compound, system, method, remark, mean on-site electrostatic potential of the top layer with respect to that of the bottom layer [mV]
a bilayer of α-In2Se3-type Al2Te3 (fourfold side up) on α-In2Se3-type Al2Te3 (fourfold side down) in AbBcA BaCcB stacking, "sites lettered from the bottom, anions in capitals", rev-vdW-DF2 with spin-orbit coupling, not checked against measurements, 54.8
AbBcBbA BcCaCcB-stacked bilayer MoSi2N4 with parallel layer orientation, "under a vertical pressure of 8 GPa, sites lettered from the bottom, anions in capitals", rev-vdW-DF2 with spin-orbit coupling, not checked against measurements, 349.2
parallel bilayer of GaSe-type InS in AbbA BccB stacking, "sites lettered from the bottom, anions in capitals", HSE06 on r2SCAN+rVV10 geometries, not checked against measurements, 19.1
a bilayer of GaSe-type GaInSe2 (Se-In-Ga-Se from the bottom) on GaSe-type GaInSe2 (Se-Ga-In-Se from the bottom) in AbbA BccB stacking, "sites lettered from the bottom, anions in capitals", HSE06 on r2SCAN+rVV10 geometries, not checked against measurements, -5.7